Simulation summary

Calculations on trigonal SrMg2Bi2 (P-3m1, #164) with HSE06 + spin-orbit coupling yield an electron effective mass along the lightest direction of 0.050 m0, a me* (heaviest direction) of 0.054 m0, a m*_DOS (electrons) of 0.045 m0, a 300 K effective density of conduction-band states NC of 2.4e+17 per cm³, an effective hole mass of 0.32 m0 and a hole effective mass along the lightest direction of 0.31 m0.
Calculations on RbKSi2O5 (P21/c) with r²SCAN yield an energy above the ground-state hull of 0.0 meV/atom, a cohesive energy Ec of 5.53 eV per atom and a calculated density of 2.97 g/cm^3.
Calculations on tetragonal NiIrZn2 (P4/mmm, #123) with r²SCAN yield an average Bader volume of Ni of 12.0 Å³, an average Bader volume of Ir of 18.1 Å³ and an average Bader volume of Zn of 10.3 Å³.
Calculations on tetragonal TaNbPd (I4mm, #107) with r²SCAN yield an average QTAIM charge of Ta of 0.41 e, an average QTAIM charge of Nb of 0.51 e and an average QTAIM charge of Pd of -0.91 e.
With r2SCAN+rVV10, we obtain for rhombohedral TiPtBi (R-3m, #166) a ρ × λ (worst axis) of 46.4 ×10⁻¹⁶ Ω m².
With r²SCAN, we obtain for monoclinic Sc6GeAs2S3 (C2/m, #12) a modulus of the arsenic nuclear quadrupole coupling e²Qq/h of 4.24 MHz and a highest As NQR frequency of 2.12 MHz.
With r2SCAN+rVV10, we obtain for orthorhombic Rb2CuBr3 (Pnma, #62) a bulk elastic modulus of 20 GPa.
Calculations on CaFe4Al8 (I4/mmm) with r²SCAN yield a ρ × λ (worst axis) of 23.4 ×10⁻¹⁶ Ω m² and a charge-current spin polarization Pj of 9 %.
Calculations on hexagonal ScPtAs (P-62m, #189) with r²SCAN yield an average Bader volume of Sc of 10.7 Å³, an average Bader volume of Pt of 21.8 Å³ and an average Bader volume of As of 19.2 Å³.
Calculations on orthorhombic ScTa2C3 (Immm, #71) with r²SCAN yield an interband ε2 at 0.5 eV of 23, an interband ε2 at 0.75 eV of 12, an interband ε2 at 1 eV of 17, an interband ε2 at 1.25 eV of 10, an interband ε2 at 1.5 eV of 7.2 and an interband ε2 at 2 eV of 6.9.
With r²SCAN, we obtain for KLiBeH4 (P21/m) a hole mass along the b-axis of 1.6 m0, a hole effective mass at 17° from [10−1] of 3.4 m0 and a hole effective mass at 6° from [101] of 5.2 m0.
Calculations on monoclinic LiY5Mo2O12 (Cm, #8) with HSE06 yield a theoretical minimum direct energy gap of 1.80 eV.
With r²SCAN, we obtain for TaV5Pt2 (P-4m2) an unscreened intraband plasma energy of 2.59 eV, a minimum unscreened plasma energy over polarizations of 2.12 eV, a lowest plasmon energy of 14.18 eV, a −ε1/ε2 at 633 nm of 0.18, a fraction of incident sunlight absorbed by an opaque specimen of 35 % and a visible transmittance T_vis at a film thickness of 10 nm of 13 %.
With r2SCAN+rVV10, we obtain for orthorhombic barium orthothiosilicate (Ba2SiS4) (Ama2, #40) an elastic constant C11 of 55.9 GPa, an elastic constant C12 of 24.0 GPa, an elastic constant C13 of 31.2 GPa, an elastic constant C22 of 50.3 GPa, an elastic constant C23 of 25.5 GPa and an elastic constant C33 of 70.6 GPa.
Calculations on rhombohedral Na5BrCl4 (R-3m, #166) with r2SCAN shifted to the HSE06 gap yield a refractive index n (λ → ∞) of 1.61, an electronic contribution to the dielectric constant of 2.59, a refractive index at 589 nm of 1.63, an optical anisotropy Δn in the long-wavelength limit of 0.000, a birefringence value (Δn) at λ = 589 nm of 0.000 and a constringence of 45.
With r2SCAN+rVV10, we obtain for monoclinic Sr2GeAsP (P2_1/m, #11) a real part ε1 of the complex permittivity for 633 nm light of 5.8 and an ε2 at 633 nm of 4.6.